Computed values

| Formula | Symmetry | System | Theory | Remark | Result |
|---|---|---|---|---|---|
| PtCu4 | I4/m | (001) face, 5.5 Å thick | r2SCAN meta-GGA | - | density of states within about 0.2 eV of the Fermi level 0.343 states/eV per atom |
| FeIr2 | C2/m | (100) face, 9.3 Å thick | DFT-LDA | not the ground state | density of states within about 0.2 eV of the Fermi level 1.344 states/eV per atom; spin polarisation near the Fermi level 1.81 %; largest spin moment on one atom 2.323 μB |
| Sc2BiS | R-3m | (11-20) face, 3.8 Å thick | rev-vdW-DF2 | - | density of states within about 0.2 eV of the Fermi level 0.810 states/eV per atom |
| Hf2TaS4Se2 | C2/m | two-dimensional crystal, 1-layer-thick film | r²SCAN+D3(BJ) | - | density of states within about 0.2 eV of the Fermi level 0.335 states/eV per atom |
| VSiTe | P4/nmm | - | DFT-LDA | - | density of states within about 0.2 eV of the Fermi level 0.693 states/eV per atom |
| Zr3NbAl2C2 | P3m1 | - | HSE06 hybrid DFT | - | density of states within about 0.2 eV of the Fermi level 0.292 states/eV per atom |
| TaPt8 | I4/mmm | (110) surface, 17.7 Å film | r2SCAN meta-GGA | - | density of states within about 0.2 eV of the Fermi level 0.905 states/eV per atom |
| MoSi2 | - | slab model of the (101) surface, roughly 12 Å in thickness, outermost Si sites occupied by Ge | PBEsol+SOC | - | density of states within about 0.2 eV of the Fermi level 0.489 states/eV per atom |
| Nb2Co3Zn2 | R-3m | (10-11) surface, 10.7 Å film | r²SCAN+rVV10 | - | density of states within about 0.2 eV of the Fermi level 0.497 states/eV per atom; spin polarisation near the Fermi level 16.84 %; largest spin moment on one atom 1.520 μB |
| La4AuAg2Ga | R-3m | - | sX-LDA | - | density of states within about 0.2 eV of the Fermi level 0.965 states/eV per atom |
| SrPd2Al | P63/mmc | (10-10) face, 11.3 Å thick | r2SCAN meta-GGA | - | density of states within about 0.2 eV of the Fermi level 0.546 states/eV per atom |
| PdNi4 | - | slab model of the (100) surface, approximately 7 Å thick, {211} in cubic notation, with cobalt replacing the outermost nickel | N12 | - | density of states within about 0.2 eV of the Fermi level 1.719 states/eV per atom; spin polarisation near the Fermi level -82.17 %; largest spin moment on one atom 1.810 μB |